Computed values

| crystal | method | remark | result |
|---|---|---|---|
| PtSi on BeTe(110) | r2SCAN meta-GGA | - | interfacial energy 1.09 J m-2 |
| K2UO4(001) covered by HoS(100) | r2SCAN+rVV10 | - | smallest cross-interface atomic separation 2.11 angstrom; interfacial dipole shift 0.33 eV |
| Sc3Si5/Si(001) Schottky contact, with Ga segregation | r2SCAN meta-GGA | - | interfacial energy 0.83 J m-2 |
| C2/m CoGe(110) on P-31m InSiTe3(0001) | r2SCAN+rVV10 | - | smallest cross-interface atomic separation 2.19 angstrom; interfacial dipole shift 0.29 eV |
| HfB2 on 3C-SiC(110) | r2SCAN with HSE06 band edges | this method failed its lab check | electron Schottky barrier 0.82 eV; hole Schottky barrier 1.40 eV |
| Pnma YF3(010) on F-43m SiC(110) | r2SCAN+rVV10 | - | W_sep 1.54 J m-2; smallest cross-interface atomic separation 1.76 angstrom; interfacial dipole shift -1.44 eV |
| film of AlSb(100) on AlInAs2(100) [zincblende (110)] | r2SCAN+rVV10 with HSE06 band edges | - | hole barrier from AlSb into AlInAs2 0.60 eV; electron barrier from AlInAs2 into AlSb 0.75 eV |
| AgLaOS(001) covered by HfRu(100) | r2SCAN+rVV10 | - | smallest cross-interface atomic separation 2.54 angstrom; interfacial dipole shift -0.03 eV |